Sc2CuPd (Fm-3m, No. 225), at the lattice parameters of Sc2PtPd
functional: DFT-HSE06
density of states within about 0.2 eV of the Fermi level: 0.561 states/eV per atom
mean Fermi velocity: 6.499 10⁵ m/s